Computed values

clean monoclinic WO₃(001), ordered monolayer of the amine C6H7N (R-NH2 → RNH2*, R = phenyl)
functional: r2SCAN+rVV10 on rev-vdW-DF2 geometries
remark: not checked against measurements; a small difference, which magnifies errors
reaction energy ΔE_r per molecule inserted into the monolayer (from 1.84 to 3.69 molecules/nm², negative if downhill): -1.6 eV

Cu (111), bare, inhibitor layer of butanethiol (bound by BuSH → C4H9S* + ½ H2), 1.48 nm² cell
functional: rev-vdW-DF2//r2SCAN+rVV10
remark: r2SCAN+rVV10 missed its lab check on layers' densities and losses
coverage-dependent reaction energy per added molecule (4 to 4.7 molecules per nm²): -1.12 eV
coverage-dependent reaction energy per added molecule (4.7 to 5.4 molecules per nm²): -0.88 eV
coverage-dependent reaction energy per added molecule (5.4 to 6.1 molecules per nm²): -1.42 eV
coverage-dependent reaction energy per added molecule (6.1 to 6.7 molecules per nm²): 1.60 eV

Ru (0001), bare, inhibitor layer of trimethylamine (bound by NMe3 → C3H8N* + ½ H2), 1.57 nm² cell
functional: RPBE//r2SCAN+rVV10
remark: r2SCAN+rVV10 missed its lab check on layers' densities and losses
coverage-dependent reaction energy per added molecule (0 to 0.6 molecules per nm²): 0.21 eV
coverage-dependent reaction energy per added molecule (0.6 to 1.3 molecules per nm²): 0.39 eV
coverage-dependent reaction energy per added molecule (1.3 to 1.9 molecules per nm²): 0.50 eV
coverage-dependent reaction energy per added molecule (1.9 to 2.5 molecules per nm²): 0.78 eV
coverage-dependent reaction energy per added molecule (2.5 to 3.2 molecules per nm²): 1.57 eV

amorphous Si3N4 with 4.3 NH2 and 4.3 NH per nm², inhibitor layer of benzotriazole (bound by benzotriazole + NH2* → C6H4N3* + NH3), 1.16 nm² cell
functional: r2SCAN+rVV10
remark: this method missed its lab check on layers' densities and losses; one patch of a glass that a learned potential made; the slab has a lower form
coverage-dependent reaction energy per added molecule (0 to 0.9 molecules per nm²): -0.50 eV
coverage-dependent reaction energy per added molecule (0.9 to 1.7 molecules per nm²): -0.43 eV
coverage-dependent reaction energy per added molecule (1.7 to 2.6 molecules per nm²): -0.21 eV
coverage-dependent reaction energy per added molecule (2.6 to 3.4 molecules per nm²): -0.02 eV
coverage-dependent reaction energy per added molecule (3.4 to 4.3 molecules per nm²): 0.42 eV

methylated a-SiO₂ (SiOCH model) with 2.8 Si-CH₃ and 1.4 OH per nm², inhibitor layer of 1,3-diisopropylimidazol-2-ylidene (bound by IiPr + H* → C9H17N2*), 1.45 nm² cell
functional: rev-vdW-DF2//r2SCAN+rVV10
remark: r2SCAN+rVV10 missed its lab check on layers' densities and losses; one more molecule would fit; one patch of a glass that a learned potential made; the slab may have a lower form
coverage-dependent reaction energy per added molecule (0 to 0.7 molecules per nm²): -1.56 eV
coverage-dependent reaction energy per added molecule (0.7 to 1.4 molecules per nm²): -1.00 eV

bare TiN(100), inhibitor layer of 1-hexyne (bound by BuCCH → C6H9* + ½ H2), 1.78 nm² cell
functional: r2SCAN+rVV10
remark: this method missed its lab check on layers' densities and losses; its electronic state is in doubt
coverage-dependent reaction energy per added molecule (3.9 to 4.5 molecules per nm²): -0.14 eV
coverage-dependent reaction energy per added molecule (4.5 to 5 molecules per nm²): -0.48 eV

bare rutile TiO2(110), ordered monolayer of the thiol C18H38S (R-SH → RS* + H*, R = octadecyl, H* on a surface anion)
functional: rev-vdW-DF2
remark: not checked against measurements; sensitive to the slab's thickness; a small difference, which magnifies errors; at one density or more, protons moved, so the layer isn't quite the equation's product
reaction energy ΔE_r per molecule inserted into the monolayer (from 2.61 to 3.49 molecules/nm², negative if downhill): -2.3 eV

OH-terminated amorphous HfO₂ (6.7 OH nm⁻²), inhibitor layer of methanethiol (bound by MeSH + OH* → CH3S* + H2O), 1.19 nm² cell
functional: r2SCAN+rVV10
remark: this method missed its lab check on layers' densities and losses; one patch of a glass that a learned potential made
coverage-dependent reaction energy per added molecule (0 to 0.8 molecules per nm²): 0.06 eV
coverage-dependent reaction energy per added molecule (0.8 to 1.7 molecules per nm²): 0.11 eV
coverage-dependent reaction energy per added molecule (1.7 to 2.5 molecules per nm²): -0.07 eV
coverage-dependent reaction energy per added molecule (2.5 to 3.3 molecules per nm²): 0.30 eV
coverage-dependent reaction energy per added molecule (3.3 to 4.2 molecules per nm²): 0.69 eV

bare (110)-oriented tungsten surface, ordered monolayer of the thiol C11H22S (R-SH → RS* + ½ H2, R = undec-10-enyl)
functional: optB88-vdW on rev-vdW-DF2 geometries
remark: not checked against measurements; a small difference, which magnifies errors
reaction energy ΔE_r per molecule inserted into the monolayer (from 3.54 to 4.04 molecules/nm², negative if downhill): -2.8 eV
reaction energy ΔE_r per molecule inserted into the monolayer (from 4.04 to 4.72 molecules/nm², negative if downhill): -3.7 eV

bare Co(0001), ordered monolayer of the sulfonic acid C12H26O3S (R-SO3H → RSO3* + ½ H2, R = dodecyl)
functional: rev-vdW-DF2
remark: not checked against measurements; a small difference, which magnifies errors
reaction energy ΔE_r per molecule inserted into the monolayer (from 3.17 to 3.81 molecules/nm², negative if downhill): -2.1 eV
reaction energy ΔE_r per molecule inserted into the monolayer (from 3.81 to 4.76 molecules/nm², negative if downhill): -2.4 eV

clean α-Al₂O₃(0001) surface, ordered monolayer of the thiol C11H22S (R-SH → RS* + H*, R = undec-10-enyl, H* on a surface anion)
functional: optB88-vdW on rev-vdW-DF2 geometries
remark: not checked against measurements; a small difference, which magnifies errors
reaction energy ΔE_r per molecule inserted into the monolayer (from 2.56 to 3.41 molecules/nm², negative if downhill): -2.3 eV
reaction energy ΔE_r per molecule inserted into the monolayer (from 3.41 to 5.11 molecules/nm², negative if downhill): -2.7 eV

clean C54-TiSi₂(001), inhibitor layer of aniline (bound by aniline → C6H6N* + H*), 1.57 nm² cell
functional: rev-vdW-DF2//r2SCAN+rVV10
remark: r2SCAN+rVV10 missed its lab check on layers' densities and losses; the full layer is bonded otherwise than a lone molecule; the slab has a lower form
coverage-dependent reaction energy per added molecule (3.8 to 4.5 molecules per nm²): -0.93 eV